DFT results

Crystal	System	Functional	Remark	Result
rhombohedral LaAlO₃	Pd_Al	r2SCAN meta-GGA	-	nearest-neighbour distance d_NN of Pd (neighbour: O), charge +1 1.97 Å; displacement of Pd from the lattice site in charge state +1 0.00 Å; nearest-neighbour distance d_NN of Pd (neighbour: O), charge 0 1.99 Å; displacement of Pd from the lattice site in charge state 0 0.00 Å; nearest-neighbour distance d_NN of Pd (neighbour: O), charge -1 2.10 Å; displacement of Pd from the lattice site in charge state -1 0.00 Å
rhombohedral BaTiO₃	Pd_Ti	r2SCAN meta-GGA	this charge state isn't settled	nearest-neighbour distance d_NN of Pd (neighbour: O), charge +2 2.01 Å; displacement of Pd from the lattice site in charge state +2 0.13 Å